r2SCAN with HSE06 band edges run on CaMg(AsO4)F (No. 15), Li_Mg (remark: further charges may be stable) finished: ZPL position for electron capture by a center of charge 0 = 4.55 eV, relaxation energy for electron capture in charge state 0 = 1.67 eV, average phonon energy for electron capture in charge state 0 = 60 meV, lower limit on the Huang–Rhys factor for electron capture by a center of charge 0 = 28.0, classical energy barrier to non-radiative electron capture by the defect in charge state 0 = 1.24 eV, emission peak energy for radiative electron capture in charge state 0 = 2.88 eV